Calculated properties

DFT-r2SCAN predicts that SnSiO4 (Pc, No. 7) (ε_biax = +3% in the (001) plane) has a maximum distance from O to its first-shell neighbors of 1.628 Å and an out-of-plane strain ε_⊥ for the (001) orientation of -1.396 %.
PW91 predicts that PbCdS2 (P3m1, No. 156) has an effective mass of electrons of 0.42 m_0.
MACE-MPA-0 (machine-learned potential) predicts that ScGa2AlO6 (P4/mmm) has a formation energy of -1.70 eV/atom.
SevenNet-l3i5 (machine-learned potential) gives Ba3TaHf2O9 (P4/mmm, No. 123) a single-crystal elastic constant C44 of 74.88 GPa.
DFT-PBE predicts that Y4Fe9Ge2Si3 (R-3m, No. 166) has a formation energy of -0.42 eV/atom.
DFT-PBEsol predicts that a 2D sheet of TaWS4 (uniaxially strained in-plane by -0.75%, normal to a shortest lattice vector) has a resulting in-plane strain in the transverse direction of 0.193 %.
DFT-PBE predicts that KFeTi2O6 (P4/mmm, No. 123) has a mean atomic volume of 11.6 Å^3/atom.
DFT (LDA) predicts that GaAlN2 (P3m1, No. 156) (remark: doubtful: it includes the strain energy of another functional's geometry) has a relative energy vs. the Cm polymorph of 2.86 meV per atom.